DFT results

We ran r²SCAN on Y3Cu4Si4 [Immm] and found that its net magnetization is 0.00 Bohr magnetons per atom.
When monoclinic IrY₃Te₂ [C2/m, no. 12] is calculated with RPBE, the ΔE_N (RPBE) is -1.02 eV.
We ran r²SCAN+rVV10 on monoclinic MoCd₈Hg₃Te₈Se₄ (130) [Cm, no. 8] and found that its surface energy σ is 0.33 J/m^2.
When orthorhombic Al₃K₃Sb₄ [Pnna, no. 52] is calculated with r²SCAN, the net magnetization is 0.00 Bohr magnetons per atom.
When hexagonal YRbSe₂ [P6₃/mmc, no. 194] (nonmagnetic calculation) is calculated with r²SCAN, the ΔHf is -2.03 eV/atom.
When rhombohedral AlIn₃O₆ [R3̄, no. 148] is calculated with r²SCAN, the mass density is 6.57 g/cm³, the formation energy with respect to competing phases is 25 meV atom⁻¹ and the cohesive energy (E_coh) is 4.96 eV/atom.
We ran a search for surface states (r²SCAN) on BeSi4O9 [P42] (remark: may differ on a face or cut of like energy; a learned potential puts a cut that couldn't be used 0.79 J/m² lower) and found that its calculated in-gap extent of unoccupied surface states below the bulk CBM is 0.14 eV, its calculated extent of occupied surface states into the band gap is 3.29 eV and its calculated total extent of surface states into the band gap is 3.43 eV.
When rhombohedral BiHg₂K₁₂Te₅ [R3m, no. 160] is calculated with r²SCAN+rVV10, the net magnetization is 0.00 Bohr magnetons per atom.
We ran HSE06 (on a learned potential's structures, which DFT didn't relax again where its forces were small, with any size correction from that potential's own relaxations, and in HSE06's lattice) on tetragonal PaLaO₄ [I4₁/amd, no. 141] (ion: O, by: vacancy, directions: 3) and found that its V_O diffusion barrier E_mig for transport in all three directions at the HSE06 level is 0.38 eV.
When monoclinic RaB₂O₄ (201̄) [C2/m, no. 12] is calculated with r²SCAN+rVV10, the surface energy σ is 0.52 J/m^2.
We ran HSE06 on triclinic Al₁₇Lu₄Gd₈Si₃O₄₅N₃ [P1, no. 1] and found that its calculated Eg^dir is 4.89 eV and its calculated band gap including spin-orbit coupling is 4.88 eV.
We ran r²SCAN+rVV10 on Rb3(SH)2(SeH) [P21/c] and found that its compression modulus is 15 GPa.
We ran r²SCAN on trigonal ZnTa₂N (0001) [P3̄m1, no. 164] and found that its work function Φ is 4.21 eV.
When the (100) surface of LiHf2ZrRu2Ir3Al2Si [Imm2] is calculated with r²SCAN, the surface energy σ is 2.06 J/m^2.
When Pd3Au7 [C2/m] is calculated with r²SCAN, the compression modulus is 163 GPa.
When monoclinic Hf₂NiS₄ [C2/m, no. 12] is calculated with r²SCAN, the shear modulus of elasticity is 46 GPa and the Young's modulus E is 115 GPa.